DFT (r2SCAN) gives the (20-25) surface of Ca2Rh3Sb (space group R-3m, rhombohedral) a work function of 3.3 eV.
DFT (r2SCAN) gives the (012) surface of Sc3InO2 (space group Pmmn) a work function of 3.7 eV.
DFT (r2SCAN) gives the (210) surface of triiron silicide (space group Pm-3n, cubic) a work function of 4.4 eV.
DFT (r2SCAN) predicts that the (10-10) surface of Ni6Si2B (space group P-62m, hexagonal) (treated as non-magnetic) has a work function of 5.0 eV.
r2SCAN+rVV10 predicts that the (01-13) surface of tin ditelluride (space group P-3m1, trigonal) has a work function of 5.0 eV.
DFT (r2SCAN) predicts that the (11-23) surface of Ca3Mg6Ge2Si3 (space group P6_3/m, hexagonal) has a work function of 3.6 eV.
DFT (r2SCAN) predicts that the (0001) surface of ScInO (space group R-3m, rhombohedral) has a work function of 3.0 eV.
DFT (r2SCAN) predicts that the (112) surface of LuZrHgTl5 (space group P4/mmm, tetragonal) has a work function of 3.9 eV.
DFT (r2SCAN) gives the (10-11) surface of Mn2Al8C5 (space group R-3m, rhombohedral) a work function of 3.9 eV.
DFT (r2SCAN) gives the (211) surface of Zr6Al2N (space group Fm-3m) a work function of 3.6 eV.
DFT (r2SCAN) gives the (10-10) surface of Ta2Ni3Si (space group P6_3/mmc, hexagonal) a work function of 4.5 eV.
DFT (r2SCAN) gives the (001) surface of CrRuB4 (space group Pmma, orthorhombic) (treated as non-magnetic) a work function of 4.6 eV.
DFT (r2SCAN) gives the (111) surface of Fe8NiPd3 (space group P4/mmm, tetragonal) a work function of 4.2 eV.
DFT (r2SCAN) gives the (201) surface of Ho2Ir (space group Pnma, orthorhombic) a work function of 2.9 eV.
DFT (PBEsol) gives the (100) surface of ordered Hf0.5Ti0.5N (space group I4_1/amd, tetragonal) a work function of 2.6 eV.
DFT (r2SCAN) gives the (11-23) surface of Re3B (space group R-3c, rhombohedral) a work function of 5.2 eV.
r2SCAN+rVV10 gives the (102) surface of InSnS2 (space group P4/mmm) a work function of 4.1 eV.
DFT (r2SCAN) predicts that the (102) surface of Hf2Zr2CuAu (space group P4/mmm) has a work function of 3.9 eV.
DFT (r2SCAN) gives the (110) surface of Li2PdGa (space group F-43m) a work function of 3.8 eV.
DFT (r2SCAN) predicts that the (203) surface of Sr4La5C18 (space group C2/m) has a work function of 2.2 eV.
DFT (r2SCAN) predicts that the (001) surface of Hf2ZrTi2N5 (space group I4/mmm, tetragonal) has a work function of 2.0 eV.
DFT (PBEsol) gives the (111) surface of thallium monosulfide (space group Fm-3m, cubic) a work function of 4.0 eV.
DFT (r2SCAN) predicts that the (100) surface of Ni3Si2 (space group Pmmn, orthorhombic) (treated as non-magnetic) has a work function of 5.1 eV.
r2SCAN+rVV10 gives the (100) surface of alpha-niobium(IV) oxide a work function of 3.9 eV.